Computed values

compound; space group; case; theory; remark; result
Co-Al compound CoAl; R3̄m; C2/m order; DFT-LDA; -; net magnetic moment 0.40 μB/atom
scandium indium gallium nitride ScIn₄GaN₆; C2/m; -; GGA-PBEsol; -; bulk modulus 185 GPa
nickel indium antimonide Ni₂InSb; Immm; at 4 GPa; PET-OMat-S (machine-learned potential); without LO-TO splitting; highest zone-center phonon frequency 156 cm-1
manganese platinum oxide Mn₃PtO; P4̄m2; -; r²SCAN; -; volume 13.5 Å³/atom